Simulation summary

* TaNbV2Si4 (Pmmm), at 2.5 GPa: PBEsol volume 14.0 Å³ per atom
* monoclinic BaSrHfTiO6 (Cm), +2% uniaxial strain along [001]: r2SCAN calculated band gap 2.88 eV
* Al2PAs (R3m), +2% biaxial strain in the (0001) plane: PBEsol (remark: without LO-TO splitting) highest zone-center phonon 410 cm⁻¹
* triclinic Sn3ZnO4 (P-1): PBE+D3(BJ) hole mass (harmonic mean over directions) 1.008 m_e, energy relative to the Pmm2 order with 35% unlike pairs -10.56 meV/atom
* monoclinic MgPt3N3F3 (Pm), -2% biaxial strain in the (001) plane: LDA density of states within about 0.2 eV of the Fermi level 0.310 states/eV per atom, energy relative to the unstrained cell 12.64 meV/atom, mean in-plane stress, positive in tension -7.253 GPa
* TiMnMoO7 (P-1): r2SCAN largest spin moment on one atom 2.790 μB
* monoclinic WMo6C7 (Cm): PBE formation energy -0.19 eV per atom
* monoclinic Co2Ni2SiGe (Pm), +1.5% uniaxial strain along [001]: revPBE calculated band gap 0.00 eV
* Ba3SnTi2O9 (P4/mmm): PBE (remark: doubtful) hole mass (harmonic mean over directions) 1.380 m_e
* Sn3GeO8 (Cmmm), +2% uniaxial strain along [010], other dimensions held: HSE06@PBE calculated band gap 2.51 eV
* cubic K2AuInBr6 (Fm-3m): PET-OMAD-S (machine-learned potential) (remark: without LO-TO splitting) highest zone-center phonon 173 cm⁻¹
* defect chalcopyrite mercury thiogallate, -1% uniaxial strain along [001]: PBEsol mean transverse strain 0.404 %
* hexagonal PbSiC2 (P63mc): GW (G0W0 from PBE) calculated smallest direct gap 1.238 eV
* tetragonal KMgSb (P4/nmm): GW (G0W0 from PBE) calculated band gap 1.82 eV
* tetragonal SiO2 (silica) (I-4m2), -1.5% biaxial strain in the (100) plane: non-SCC DFTB (tight binding) energy relative to the unstrained cell 3.291 meV/atom, mean in-plane stress, positive in tension -1.756 GPa
* ZrSe2 (zirconium diselenide), atomically thin sheet, +1.5% uniaxial strain in its plane, at right angles to a shortest lattice vector: PBEsol mean distance to the nearest neighbour 2.677 Å, height between the outermost atoms 3.138 Å, shortest distance from Zr to its first shell of neighbours 2.677 Å, longest distance from Zr to its first shell of neighbours 2.689 Å, transverse strain in the plane -0.290 %